Calculated properties

r²SCAN+D3(BJ)-ATM gives the (010) facet of Ti₃Se (Cmcm) (4.7-Å-thick slab) a density of states within about 0.2 eV of the Fermi level of 0.936 states/eV per atom.